When SiF₂ adsorbed on the clean NiSi(010) surface, indexed in the Pnma setting with b shortest (undissociated, 0.89 molecules/nm²) is calculated with r2SCAN+rVV10 (remark: the thin slab distorts; the surface is metastable, as it has a lower form; at best metastable, as a reacted form is lower in r2SCAN+rVV10), the Bader net charge on the adsorbed molecule or its fragments is -0.12 e and the work function change upon adsorption is 0.36 eV.
When scission of surface-bound CCHCHCCHCC into surface-bound CHCCHCC and CHC on Mo(110) is calculated with RPBE//rev-vdW-DF2 (remark: not checked against measurements), the energy change of the surface reaction, each species adsorbed on its own is -0.60 eV.